Computed values

formula	symmetry	case	theory	result
VGeP	P4/nmm	-	HISS	DOS within ~0.2 eV of EF 0.127 states/eV per atom; GH 139.5 GPa; polycrystalline Young's modulus (Hill) 332.4 GPa; stiffness matrix element C11 364.9 GPa; stiffness matrix element C12 90.90 GPa; stiffness matrix element C13 61.28 GPa
Mo4Pt	R-3m	-	PBEsol	DOS within ~0.2 eV of EF 0.812 states/eV per atom; GH 101.7 GPa; polycrystalline Young's modulus (Hill) 271.7 GPa; stiffness matrix element C11 426.5 GPa; stiffness matrix element C12 244.9 GPa; stiffness matrix element C13 161.5 GPa
Sn2CuIn	P4/mmm	-	r2SCAN	DOS within ~0.2 eV of EF 0.407 states/eV per atom; directionally averaged bare plasma frequency 9.195 eV; ab-plane unscreened plasma frequency 9.387 eV; bare c-axis plasma frequency ωp,c 8.799 eV; ρ0λ averaged over transport directions 8.143 10⁻¹⁶ Ω m²; product of resistivity and electron mean free path in the ab plane 7.839 10⁻¹⁶ Ω m²
L12 PtPd₃	-	-	LDA	DOS within ~0.2 eV of EF 1.862 states/eV per atom; mean carrier speed at the Fermi energy 2.924 10⁵ m/s
C15 MgZn₂	Fd3̄m	-	MS0	DOS within ~0.2 eV of EF 0.221 states/eV per atom
Cu₂In	Cmcm	under biaxial strain of +1.5% in the (001) plane, other dimensions fixed	WC	DOS within ~0.2 eV of EF 0.285 states/eV per atom
TaNbMo₂C₃	R3m	-	r2SCAN	DOS within ~0.2 eV of EF 0.453 states/eV per atom
V₂In	I4/mmm	-	r²SCAN+D3(BJ)	DOS within ~0.2 eV of EF 0.629 states/eV per atom; mean carrier speed at the Fermi energy 3.842 10⁵ m/s; directionally averaged bare plasma frequency 4.244 eV; ab-plane unscreened plasma frequency 4.961 eV; ρ0λ averaged over transport directions 11.95 10⁻¹⁶ Ω m²; product of resistivity and electron mean free path in the ab plane 8.709 10⁻¹⁶ Ω m²